Simulation summary

ThMn<sub>2</sub>Co<sub>3</sub> [No. 191], (11-22) surface plane by r²SCAN => work function φ 3.8 eV
Zr<sub>2</sub>Co<sub>3</sub>Ni<sub>4</sub> [No. 69], (100) surface plane by r²SCAN => work function φ 4.0 eV
Li<sub>3</sub>Cu<sub>2</sub>O<sub>4</sub> [No. 12], (201) surface plane by r²SCAN => work function φ 3.8 eV
MgCu4Sb [F-43m], (100) surface by r²SCAN => work function φ 4.5 eV
Pd<sub>4</sub>AuB [No. 12], (10-1) surface plane by r²SCAN => work function φ 4.5 eV
La2CoIrO6 [P21/c], (10-2) surface by r²SCAN => work function φ 3.5 eV
Zr<sub>5</sub>N<sub>2</sub> [No. 15], (311) surface plane by PBEsol => work function φ 3.3 eV
ZrPt2Cu [P4/mmm], (111) surface by r²SCAN => work function φ 4.5 eV
Hf3AlO [Cmcm], (130) surface by r²SCAN+rVV10 => work function φ 4.0 eV
Sr<sub>2</sub>RuNbO<sub>6</sub> [No. 87], (100) surface plane by r²SCAN => work function φ 4.2 eV
CoTi<sub>4</sub>S<sub>8</sub> [No. 12], (31-2) surface plane by r²SCAN => work function φ 5.2 eV
Mo<sub>4</sub>N<sub>3</sub> [No. 44], (110) surface plane by r²SCAN => work function φ 4.5 eV
antiperovskite Ni<sub>3</sub>CdC, (310) surface plane, without spin polarization by r²SCAN => work function φ 4.7 eV
FePb2 [I4/mcm], (112) surface by r²SCAN => work function φ 3.9 eV
Bi<sub>2</sub>Ga<sub>2</sub>Te<sub>5</sub> [No. 164], (0001) surface plane by LDA => work function φ 4.8 eV
FeNi<sub>5</sub>Al<sub>2</sub> [No. 55], (041) surface plane by r²SCAN => work function φ 4.9 eV